DFT results

Calculations on FeI$_2$ (P$\bar{3}$m1, trigonal) with MACE-MPA-0 (machine-learned potential) (remark: not the ground state; doubtful: it includes the strain energy of another functional's geometry) yield an energy of formation of -0.2 eV/atom. As measured, it has a formation enthalpy of -113 kJ/mol (298 K).
Calculations on a 2D sheet of Sb$_2$Ge$_3$O$_9$ (P6$_3$/m, hexagonal) (1 layer) with LDA yield a mean electron mass of 5.63 m_e.
Calculations on Sb incorporated on the Si sublattice (site 1 of 2) in GeSi$_3$O$_8$ (Cmmm, orthorhombic) (1 in 6) with HSE06 (remark: doubtful) yield a net spin moment of the cell of 0.000 μB and a largest spin moment on one atom of 0.000 μB.
With PET-OMat-S (machine-learned potential), we obtain for PtAuGe$_8$ (C222, orthorhombic) a shear modulus (Hill average) of 24.83 GPa, a Young's modulus (Hill average) of 66.90 GPa and a highest zone-centre vibration of the computed cell of 189.9 cm⁻¹.
Calculations on a (11$\bar{2}$0)-oriented surface of Co$_2$Al (P$\bar{3}$m1, trigonal) (4.0 Å film) with PBEsol yield a density of states within about 0.2 eV of the Fermi level of 1.334 states/eV per atom, a spin polarisation near the Fermi level of -47.84 % and a largest spin moment on one atom of 1.429 μB.
With r2SCAN+D3(BJ), we obtain for a 2D sheet of delta-GaSe (P6$_3$mc, hexagonal) (1 layer) a mean electron mass of 0.17 m_e.
Calculations on Pt3Au (Pm-3m) with PBEsol yield a volume of 16 Å³/atom.
Calculations on a (11$\bar{2}$0)-oriented surface of TaMoC$_2$ (P$\bar{6}$m2, hexagonal) (8.9 Å film) with r2SCAN yield a work function of 4.1 eV.
Calculations on a (0001)-oriented surface of corundum-type In$_2$O$_3$ (7.2 Å film) with HSE06 yield a computed band gap of 3.1 eV. Experiment gives bulk In2O3 (corundum (α), R-3c) an optical gap of 3.7 eV.
Calculations on Cu$_2$InAlO$_4$ (R$\bar{3}$m, rhombohedral) with r2SCAN yield a computed smallest direct gap of 1.860 eV.
With r2SCAN, we obtain for Ta2NbIr (Fm-3m) a lattice constant a of 6.442 Å, a density of 16.08 g/cm³, a mean distance to the nearest neighbour of 2.789 Å and a shortest distance between two atoms of 2.789 Å.
With PBEsol, we obtain for Ge incorporated on the P sublattice (site 2 of 2) in B$_6$N$_3$AsP$_2$ (Cm, monoclinic) (1 in 4) a lattice constant a of 15.42 Å, a lattice constant b of 2.847 Å, a lattice constant c of 4.882 Å, a mean distance from the doped site to its 4 nearest neighbours of 1.976 Å and a change in volume per atom of 1.044 %.
With PW91, we obtain for a (010)-oriented surface of AlGaAs$_2$ (Cm, monoclinic) (17.9 Å film) an ionization energy of 5.1 eV.
With PBEsol, we obtain for the (001) surface of Fe2CoNi (Cmcm) (6.2 Å film) (remark: doubtful: it includes the strain energy of another functional's geometry) a surface energy of 2.4 J/m2.
With PBE, we obtain for a neutral Si monovacancy (site 2 of 2) in Pd$_6$GeSi$_2$ (P3, trigonal) (27-atom cell) a density of states within about 0.4 eV of the Fermi level of 0.363 states/eV per atom.
Calculations on the (11-20) surface of MgZrO3 (R3c) (8.0 Å film) with PBE yield an ionization energy of 6.6 eV.